Calculated properties

compound  symmetry  system  theory  remark  result
Sr3Hf2O7  Pbcn  -  hybrid DFT (HSE06)  -  calculated band gap Eg 5.85 eV
Ag2CdIn2Sn  Fmm2  -  r2SCAN+rVV10  -  bulk modulus B 70 GPa
ordered Mg0.5Cd0.5SnAs2  I-4  -  r2SCAN+rVV10  -  relative area of the {001} form in the equilibrium morphology 1.3 %
CsGaSe2-mC16  -  -  r2SCAN+rVV10  -  Eb (hydrogenic donor) 240.7 meV; effective Bohr radius of a hydrogenic donor 4.4 Å; static permittivity εs in the screened Coulomb potential of a point charge 7.5
Al2Ge2O7  C2/c  -  hybrid DFT (HSE06)  -  calculated band gap Eg 5.61 eV
HfTaB2  Pmmn  no spin  DFT (r2SCAN)  -  calculated density 13.17 g/cm^3; cohesive energy 7.49 eV per atom; N(EF) 0.459 per eV per atom
HoMoO4Cl  C2/m  -  r2SCAN+rVV10  -  ΔEf -2.79 eV per atom
SrHf3N4  P6_3/mmc  -  DFT (r2SCAN)  -  magnetization M 0.00 μB per atom
Ca3MgTi8F40  Cm  -  PBE0  -  ΔEf -3.67 eV per atom
CeRuRh  Imma  (013) surface  DFT (r2SCAN)  -  surface formation energy 1.50 J/m2
Li2BaGeS4  I-42m  -  DFT (r2SCAN)  -  ΔEf -1.46 eV per atom
AlSb(BO3)2  C2  element: B  r2SCAN, with a core hole  -  average B 1s binding energy (core-hole method) 189.48 eV; maximum B 1s BE difference between sites 0.00 eV
TiPtSi  Pnma  (101) facet  DFT (r2SCAN)  -  vacuum work function 4.15 eV
ordered Ta1.75Nb0.25W  Immm  (001) facet  r2SCAN+rVV10  -  surface formation energy 3.11 J/m2
CuMn2F9  P-3m1  -  DFT (r2SCAN)  -  ΔEf -2.49 eV per atom
Ag3SbSe2S2  C2  copper in an interstitial position  the study of a defect (r2SCAN+rVV10, against HSE06's band edges)  -  E_form (mid-gap Fermi level, growth conditions favoring the defect) 0.68 eV; interstitial formation energy at mid-gap (elemental reference) 0.16 eV
SrCd15O16  Im-3m  -  hybrid DFT (HSE06)  -  calculated band gap Eg 1.07 eV
Cu2MgIn2S5  C222_1  -  r2SCAN+rVV10  -  bulk modulus B 73 GPa
Zr2Co3Ge4  Cmce  (101) facet  DFT (r2SCAN)  -  vacuum work function 4.31 eV
Ca3MoO6  R-3  neutral oxygen-site vacancy, at the O-rich extreme  DFT (r2SCAN)  -  formation enthalpy 5.18 eV
TiV3  Fm-3m  -  DFT (r2SCAN)  -  ΔEf 0.01 eV per atom
ScNiZn  Cmcm  -  DFT (r2SCAN)  -  calculated band gap Eg 0.00 eV
Lu2H3  P4_2/mcm  -  DFT (r2SCAN)  -  mean atomic volume 12.6 Å³/atom
Ga8TiGe3Br32  C2/m  -  rev-vdW-DF2  -  ΔEf -0.76 eV per atom
GaVO4  I-4  -  hybrid DFT (HSE06)  -  calculated band gap Eg 5.01 eV
Sc5Ga2Sb2  Cmce  -  DFT (r2SCAN)  the magnetic order is undecided  magnetization M 0.10 μB per atom
PdBe3  I4/mmm  -  DFT (r2SCAN)  -  mean atomic volume 9.8 Å³/atom
TaV2C2  R-3m  -  DFT-PBEsol  -  calculated density 9.36 g/cm^3; energy relative to the most stable decomposition products 64 meV per atom; N(EF) 0.51 per eV per atom
Gd7CoSc8O16  R-3m  -  hybrid DFT (HSE06)  -  ΔEf -2.80 eV per atom
Ca3BN3  P4/mmm  -  a fit to the RPA's screening (on r2SCAN's bands)  -  inverse screening radius 1.34 Å⁻¹
V2Cu3Sb4  P6_3/mmc  (21-30) facet  DFT (r2SCAN)  -  vacuum work function 4.67 eV
Sc30C40O  Pm  spin polarization neglected  DFT (r2SCAN)  -  ΔEf -0.60 eV per atom